Calculated properties

r2SCAN predicts that La$_{4}$CNF$_{2}$ (P2/m) has a formation energy from the elements of -2.0 eV/atom.
r2SCAN+U gives CuCd(AsO$_{4}$)(OH) (Pnma) a formation energy from the elements of -1.3 eV/atom.
r2SCAN gives Y$_{2}$Fe$_{2}$In (Cmmm) a formation energy from the elements of -0.2 eV/atom.
r2SCAN+rVV10 predicts that RbErCdBr6 (P-31c) has a formation energy from the elements of -1.7 eV/atom.
r2SCAN+rVV10 predicts that Th(C$_{2}$O$_{4}$)$_{2}$·2H$_{2}$O (C2/c) has a formation energy from the elements of -1.6 eV/atom.
r2SCAN+rVV10 predicts that LaAg$_{2}$Br$_{5}$ (C2/c) has a formation energy from the elements of -1.3 eV/atom.
r2SCAN+rVV10 gives Tl$_{2}$HI$_{2}$ (C2/m) a formation energy from the elements of -0.5 eV/atom.
r2SCAN+rVV10 predicts that K$_{2}$MgGeTe$_{4}$ (I-42m) has a formation energy from the elements of -0.9 eV/atom.
r2SCAN gives Ca$_{2}$Ru$_{12}$P$_{7}$ (P-6) a formation energy from the elements of -0.7 eV/atom.
r2SCAN gives TaV$_{2}$Au$_{2}$ (I4/mmm) a formation energy from the elements of -0.1 eV/atom.
r2SCAN+rVV10 gives Cs$_{2}$PuCl$_{6}$ (Fm-3m) a formation energy from the elements of -2.3 eV/atom. Experimentally, Cs2PuCl6 (P-3m1) has a formation enthalpy of -466.9 kcal/mol (298 K, solution calorimetry).
r2SCAN gives Mg$_{3}$Pd$_{3}$In (R-3m) a formation energy from the elements of -0.6 eV/atom.
r2SCAN+rVV10 gives C$_{4}$H$_{6}$O$_{2}$S$_{4}$ (P-1) a formation energy from the elements of -0.3 eV/atom.
r2SCAN predicts that Sr2CrN3 (Cmcm) has a formation energy from the elements of -1.0 eV/atom.
r2SCAN+rVV10 gives CaSn2Bi (P4/mmm) a formation energy from the elements of -0.4 eV/atom.
r2SCAN predicts that Ni$_{5}$GaB (P4/mmm) has a formation energy from the elements of -0.2 eV/atom.
r2SCAN+rVV10 predicts that Ta$_{3}$SCl$_{7}$ (Cm) has a formation energy from the elements of -1.6 eV/atom.
r2SCAN predicts that Pd$_{9}$SnSb$_{2}$ (P4/mmm) has a formation energy from the elements of -0.4 eV/atom.
r2SCAN+rVV10 gives Rb$_{2}$HfBr$_{5}$F (I4mm) a formation energy from the elements of -2.2 eV/atom.
r2SCAN gives RuOsP$_{4}$ (P2/m) a formation energy from the elements of -0.6 eV/atom.
r2SCAN predicts that CsAgBeF4 (P21/m) has a formation energy from the elements of -2.7 eV/atom.
r2SCAN gives LaMgCuSi$_{2}$ (I-4m2) a formation energy from the elements of -0.5 eV/atom.
r2SCAN+rVV10 gives Cs$_{4}$PtAs$_{2}$ (R-3m) a formation energy from the elements of -0.5 eV/atom.
r2SCAN predicts that Ag$_{6}$(TeO$_{6}$)(O$_{2}$) (R-3) has a formation energy from the elements of -0.4 eV/atom.
r2SCAN gives Ba$_{3}$Zr$_{2}$O$_{6}$ (I4/mmm) a formation energy from the elements of -3.2 eV/atom.
r2SCAN+rVV10 predicts that Ca3InP (C2/m) has a formation energy from the elements of -0.8 eV/atom.
r2SCAN gives ScHf$_{3}$As$_{4}$ (I4/mmm) a formation energy from the elements of -1.2 eV/atom.
r2SCAN predicts that Nb$_{2}$Mn$_{4}$Al$_{3}$C$_{3}$ (C2/c) has a formation energy from the elements of -0.3 eV/atom.
r2SCAN+rVV10 predicts that Sr2LaAl2Sb4 (C2/m) has a formation energy from the elements of -0.9 eV/atom.
r2SCAN predicts that TaV$_{5}$C$_{3}$ (C2/m) has a formation energy from the elements of -0.5 eV/atom.
r2SCAN predicts that Li$_{4}$Ag$_{4}$Au (I4/mmm) has a formation energy from the elements of -0.2 eV/atom.
r2SCAN gives LaCuAuIn (F-43m) a formation energy from the elements of -0.5 eV/atom.